Computed values

Task: estimate the r2SCAN+rVV10 result for Si-doped anatase TiO2 (1 Si replacing Ti per 8 f.u.) ((101) film at +2% biaxial strain, space group Cm, the ideal anatase cell's axes) (remark: not checked against measurements; includes local shifts around the defects).
Answer: average a-axis polar displacement of titanium atoms 0.003 Å, average Ti polar off-centering along b 0.000 Å, average Ti polar off-centering along c 0.010 Å and ionic polarization P_ion (nominal charges) 1.7 μC cm⁻²

Q: What does DFT-PBEsol give for a single Rh adatom at a B-type step on Rh(111) with Zn in every other edge site (remark: the same calculation in r2SCAN+rVV10 missed its lab check on barriers; the adatom is metastable, as it's lower once it enters or rearranges the surface; the added element's arrangement is assumed)?
A: The hopping activation energy on the upper side of the step, on the terrace is 0.202 eV, the step-edge diffusion barrier (hopping along the step's foot) is 0.615 eV, the activation energy for hopping down over the step edge, starting at the upper edge is 1.014 eV, the Schwoebel barrier for hopping over the step edge (descent saddle less terrace saddle) is 0.784 eV, the downhill exchange barrier at the step, from the upper edge is 0.363 eV and the ES barrier for descent by exchange, E_saddle(step) − E_saddle(terrace) is 0.132 eV.

Q: What does DFT-r2SCAN give for a Zn atom (bonded to 4 O; 3.67 Å from the defect) at interstitial H (charge +1; as a hydroxyl; nearest metals In at 2.6 Å, In at 2.6 Å, Zn at 3.7 Å, Zn at 3.7 Å and Zn at 3.8 Å) in amorphous InGaZnO4 of low density (4.75 g/cm³) (remark: not checked against measurements; a learned potential made the glass; without the cell's charged background, about 0.2 eV higher per unit of positive charge; with the core hole its sign may differ)?
A: The Zn 1s XPS binding energy shift (initial-state approximation) referenced to the mean of all Zn sites in the defect-free film is -0.38 eV and the initial-state chemical shift of the Zn 1s XPS binding energy from the same atom's defect-free value is -0.10 eV.

Q: What does r2SCAN+rVV10 give for the band of the bend of OH bonded to Hf and Si (mixed with the bend of OH bonded to Si; motion of the slab's own bonds; the higher in wavenumber of 2 such; 2 modes per cell) at the reacting site before the step Hf-O-H* + SiCl4 → Hf-O-SiCl3* + HCl (earlier: HfCl4 binds at O-H and loses Cl as HCl, then H2O replaces the grafted group's Cl with OH, releasing HCl (three times)) on α-cristobalite SiO2(101) with 4.9 single silanols per nm² (1.6 nm² cell) (remark: not checked against measurements)?
A: The IR intensity per cell with the field normal to the surface is 17 km/mol.

Task: estimate the ωB97M-V//r2SCAN+rVV10 result for adsorbed GaCl3 on a fluorinated monoclinic HfO2 (-111) surface carrying 18.3 F atoms per nm² (coverage 0.76 per nm², intact) (remark: not checked against measurements; counts from the monomer, though the vapour can be largely dimers; the surface is metastable, as it has a lower form; a bond of the surface opens).
Answer: binding energy to the surface (negative if bound) -1.02 eV

Q: What does DFT-r2SCAN give for O-site N in amorphous In-Zn mixed oxide ([In]:[Zn] = 1:3) (at an O site originally bonded to Zn at 1.93 Å, Zn at 1.96 Å, In at 2.17 Å, Zn at 2.19 Å) (remark: a learned potential made the glass; not checked against measurements, and a related check on crystals missed; one site in one model)?
A: The reaction energy Er for occupying the vacant O site from ½N2 (charge state going from 0 to -1, electron chemical potential at the CBM, negative if downhill) is 0.21 eV and the reaction energy Er for occupying the vacant O site from ½N2 (charge state going from +2 to -1, electron chemical potential at the CBM, negative if downhill) is 1.33 eV.

Q: What does DFT-PBEsol give for the asymmetric 61.9° grain boundary (1 -5 5)/(-7 -1 1) (Σ17) in L12 Zr3Al (remark: not checked against measurements; may depend on the cell's size)?
A: The grain boundary energy (γgb) is 0.73 J/m².

Q: What does ωB97M-V//r2SCAN+rVV10 give for GaEt3 adsorbed on Si(100)-(2×1), with one Cl on each dimer atom (coverage 0.85 per nm², intact) (remark: not checked against measurements; at best metastable, as a reacted form is lower in r2SCAN+rVV10)?
A: The binding energy to the surface (negative if bound) is -0.60 eV.

Q: What does PBE0-D3(BJ) give for gaseous InH3(C2H4)?
A: The dipole moment μ is 2.28 D, the ε_HOMO is -7.73 eV, the calculated HOMO-LUMO separation is 6.67 eV, the zero point energy is 185.4 kJ mol⁻¹, the S°_298 is 338 J/(mol K) and the ω of the strongest IR band (harmonic) is 1786 cm⁻¹.

Task: estimate the DFT (LDA) result for ZrO2:Ge (P21/c monoclinic, Ge on 6.25% of cation sites) with the dopants filling neighbouring cation layers in turn, the layers normal to the b axis of the polar phase (stress-free, Zr30Ge2O64 cell).
Answer: tr(ε^S)/3 (static, relative) 19.5, minimum principal value of the static relative permittivity tensor at fixed strain 16.3, second-largest principal static permittivity at constant strain 19.9 and highest principal static k value at fixed strain 22.1

Task: estimate the DFT-r2SCAN result for the Σ37 (610)[001] symmetric tilt grain boundary in bcc Mo (remark: this method missed its lab check).
Answer: grain boundary energy (γgb) 1.894 J/m² and excess volume per area, ΔV/A 0.20 Å

Task: estimate the HSE06 ΔSCF on r2SCAN+rVV10 geometries result for a C atom (in C3H9Si; bonded to 3 H and Si; C-Si 1.90 Å) of the adsorbed product of the step SiMe3Cl → SiMe3* + Cl* on bare α-Al2O3 (0001) substrate (coverage 0.73 per nm²) (remark: its lab check passed, but had no case like this; the product may have lower forms).
Answer: BE(C 1s) relative to E_vac of the surface prior to adsorption (single-line experimental calibration) 289.53 eV